First-principles data

Crystal; Symmetry; Functional; ΔE_f [eV per atom]; expt.
barium strontium iron oxide (Ba2SrFe2O6); I4/mmm, #139; r2SCAN+U; -2.51; -
cubic Y2O3; Ia-3; r2SCAN0; -3.92; formation enthalpy -1905.3 kJ/mol (298 K)
LiMn4(PO4)3; Pnma; r2SCAN+U; -2.45; -
OsIr intermetallic; P4/mmm, #123; r2SCAN; 0.06; -
Ni16CoSi7O32; P1, #1; r2SCAN+U; -1.91; -
BaCu2SnS4; I222; r2SCAN; -0.93; -
yttrium copper tin sulfide (Y3CuSnS7); P63, #173; r2SCAN; -1.67; -
indium gallium aluminum nitride (In2GaAlN4); R3m, #160; r2SCAN+rVV10; -0.56; -